the gas-phase protolysis Sn(CH3)4 + HCl → Sn(CH3)3Cl + CH4
functional: ωB97X-D3(BJ)
distance between the Sn and C atoms of the reacting bond in the first reactant: 2.14 Å
Mayer bond order of the first reactant's reacting tin–carbon bond: 1.02
Hirshfeld charge q_Sn in reactant 1: 0.52 e
H–Cl bond length (reacting bond, second reactant): 1.28 Å
second-reactant Mayer bond order for the H–Cl bond that undergoes reaction: 0.99

the reaction CH2CHCC* → CHCHCC* + H* on Al/Ru-terminated RuAl(110)
functional: optB88-vdW//rev-vdW-DF2
remark: the same calculation in rev-vdW-DF2 missed its lab check
E$_{TS}$ − E$_{IS}$, with the adsorbed reactant as initial state: 0.25 eV

H/ZrN(100) with 14.3 H atoms nm⁻² adsorbed on the originally clean surface, removal of one surface atom as Zr(g), surface area of 0.84 nm² per cell
functional: r2SCAN+rVV10
remark: not checked against measurements; a rebuilt layer, which a real surface needn't reach; an upper bound
removal energy of the most easily removed site found, with surface species providing any ligands: 8.75 eV

slab model of the orthorhombic Pbcn HfO$_{2}$ (011) surface (free-standing, 3 cation layers), pristine surface, indexed using lattice parameters 4.9, 5.7 and 5.2 Å
functional: r2SCAN+rVV10
remark: not checked against measurements; it may have no barrier to the lower form; only metastable
average metal–oxygen bond distance for O bonded to 2 cations on the side with the higher vacuum level: 1.97 Å
Bader charge averaged over O atoms bound to 2 cations on the face of higher vacuum level: -1.26 e
average metal–oxygen bond distance for O bonded to 3 cations on the side with the higher vacuum level: 2.11 Å
Bader charge averaged over O atoms bound to 3 cations on the face of higher vacuum level: -1.30 e